Task: estimate the r2SCAN on HSE06 geometries result for vanadium on the La site in hexagonal lanthanum(III) oxide (space group P$\bar{3}$m1) (charge +1, spin 1/2, about Cs symmetry, nucleus: La with 7 O at 2.32 to 2.73 Å, 3.39 Å from the atom with the most spin) (remark: hardly checked against measurements for such a metal; the isotropic part lacks core polarization).
Answer: isotropic ¹³⁹La hyperfine coupling a 46.0 MHz and axial ¹³⁹La hyperfine coupling b (A∥ = a + 2b) 1.93 MHz